Formula & Space group & System & Functional & Remark & Result \\
\hline
GaAlTeO6 & P42nm & at 600 K & r2SCAN & - & phonon frequency below which 50% of the heat is carried 98 cm-1; phonon frequency below which 90% of the heat is carried 232 cm-1 \\
ZnTe & P6422 & - & r2SCAN+rVV10 and r2SCAN & - & hole Fröhlich parameter α$_h$ 0.648; polaron binding energy E$_p$ (holes) 14 meV; polaron mass for holes 0.38 mₑ; ⟨ħω_LO⟩ 22 meV \\
Na$_{14}$Cd$_2$O$_9$ & P$\bar{3}$ & 300 K & r2SCAN & - & phonon frequency below which 50% of the heat is carried 46 cm-1; phonon frequency below which 90% of the heat is carried 110 cm-1 \\
Ca3Ga2Ge4O14 & C2 & electrons & HSE06 + spin-orbit coupling & - & S at carrier concentration 1e+18 cm⁻³ and T = 900 K -514 uV/K; S at carrier concentration 1e+19 cm⁻³ and T = 900 K -318 uV/K; S at carrier concentration 1e+20 cm⁻³ and T = 900 K -140 uV/K \\
ScAsO$_4$ & Cmcm & 600 K & r2SCAN & - & lattice thermal conductivity (k$_L$) 5.3 W/m-K; κ$_L$ (isotopically pure) 5.3 W/m-K; polycrystalline lattice thermal conductivity (100 nm grain size) 4.3 W/m-K; lattice thermal diffusivity 1.8 mm²/s; heat capacity at constant volume (C$_v$) 2.93 MJ/(m³ K); heat-capacity-weighted anharmonic linewidth (% of frequency) 3.6 \\
hexagonal BaBr$_2$ & - & - & r2SCAN+rVV10 and r2SCAN & signs depend on the cell's orientation & piezoelectric stress coefficient e$_{11}$ -0.41 C/m2 \\
Ba$_3$ZnTiWO$_9$ & P6$_3$mc & 600 K & r2SCAN & - & median heat-carrier MFP 5.8 nm; median group velocity of heat-carrying phonons 2.3 km s⁻¹; κ-weighted median phonon relaxation time 2.7 ps \\
Rb$_2$SnSbH & P2$_1$/m & - & r2SCAN+rVV10 & - & highest phonon frequency ω$_{max}$ 1480 cm-1; maximum ω$_{LO}$(Γ) 1479 cm-1; average phonon frequency 235 cm-1; T$_D$ derived from the average phonon frequency 451 K; maximum phonon gap width Δω$_{max}$ 753 cm-1; phonon zero-point energy E$_{ZP}$ 43.7 meV/atom \\
MgAs$_2$O$_4$ & P4$_2$/mbc & 300 K & r2SCAN & - & lattice contribution to the thermal conductivity parallel to a 5.0 W/m-K; lattice thermal conductivity along the b axis 5.0 W/m-K; lattice part of the thermal conductivity along c 11 W/m-K \\
monoclinic RbTaO$_3$ & - & - & r2SCAN & without LO-TO splitting & highest Γ-point phonon frequency 876 cm-1 \\
BaHgSe$_2$ & Pmc2$_1$ & - & r2SCAN and r2SCAN+rVV10 & - & frequency of the highest polar LO mode 245 cm-1 \\
EuIr$_2$P$_2$ & P3$_2$21 & - & r2SCAN & - & average frequency weighted by the Eu partial VDOS 95 cm-1; average frequency weighted by the Ir partial VDOS 133 cm-1; average frequency weighted by the P partial VDOS 358 cm-1 \\
YMn₃(BO₃)₄ & #146 & temp. 600 K & r2SCAN+U & - & median heat-carrier MFP 8.4 nm; median group velocity of heat-carrying phonons 3.4 km s⁻¹; κ-weighted median phonon relaxation time 2.3 ps \\
Al2SnO(BO3)2 & R32 & electrons & r2SCAN + spin-orbit coupling & - & peak relaxation-time-normalized power factor at 300 K 16 ×10¹⁰ W/(m K² s); peak relaxation-time-normalized power factor at 600 K 25 ×10¹⁰ W/(m K² s); peak relaxation-time-normalized power factor at 900 K 26 ×10¹⁰ W/(m K² s) \\
SnO(SO$_4$) & C2/c & hole-type charge carriers & HSE06 + spin-orbit coupling & The holes are so heavy that they may hop rather than move in bands, which the calculation assumes & S at carrier concentration 1e+18 cm⁻³ and T = 600 K 814 uV/K; S at carrier concentration 1e+19 cm⁻³ and T = 600 K 616 uV/K; S at carrier concentration 1e+20 cm⁻³ and T = 600 K 417 uV/K; S at carrier concentration 1e+21 cm⁻³ and T = 600 K 215 uV/K \\
Cu$_2$CdSnSe$_2$S$_2$ & Fmm2 & - & r2SCAN + spin-orbit coupling & The undoped crystal's own electrons and holes change the coefficient by 10 μV/K or more up to 10¹⁸ per cm³ at 300 K, up to 10¹⁹ at 600 K and up to 10²⁰ at 900 K, and the second set's often at heavier doping and lower temperature too. Those values, of which some even have their sign reversed, hang on the gap, and on giving electrons and holes the same relaxation time. r2SCAN usually makes a gap too narrow. HSE06 gives these bands a gap of 0.82 eV & intrinsic Seebeck coefficient along the c axis at 300 K -258 uV/K; intrinsic Seebeck coefficient along the c axis at 600 K -134 uV/K; intrinsic Seebeck coefficient along the c axis at 900 K -103 uV/K \\
Ca2GeO4 & Fddd & at 600 K & r2SCAN & - & cubic anharmonic force as a percentage of the harmonic force at classical thermal displacements 23; four-phonon scattering as a percentage of all scattering of heat-carrying phonons 9; percentage of lattice thermal conductivity from wave-like tunnelling 18 \\
uklonskovite (NaMg(SO$_4$)F·2H$_2$O) & - & - & r2SCAN & - & heat capacity per unit mass at constant volume and 298 K 1.03 J/(g K) \\
TaB & Cmcm & XPS B 1s signal & HSE06 & - & Fermi-level-referenced binding energy (BE) 188.22 eV \\
Li$_3$LaBi$_2$ & P$\bar{3}$m1 & - & r2SCAN & - & frequency of the highest polar LO mode 349 cm-1 \\
hexagonal perovskite Ba$_5$Ta$_4$O$_{15}$ & - & XPS Ta 4f signal, reference: tantalum, in space group 229 & r2SCAN & - & core-level binding energy referenced to the VBM 23.32 eV; core-level shift 1.72 eV; initial-state contribution to the core-level shift -0.18 eV; final-state contribution to the core-level shift 1.90 eV \\
PtGe2 & Pnnm & - & PBEsol + spin-orbit coupling & - & Drude plasma frequency in the a direction 3.8 eV; Drude plasma frequency along b 4.6 eV; plasma frequency ω$_p$ along c 3.4 eV \\
ordered Hg$_{0.5}$Cd$_{0.5}$Te & I$\bar{4}$2d & - & HSE06 + spin-orbit coupling & - & S$_{undoped}$(300 K) with DOS scattering -775 uV/K; S$_{undoped}$(600 K) with DOS scattering -375 uV/K; S$_{undoped}$(900 K) with DOS scattering -245 uV/K \\
SrAgRhF$_6$ & P312 & - & r2SCAN & signs depend on the cell's orientation & second-harmonic generation coefficient d22 1.30 pm/V \\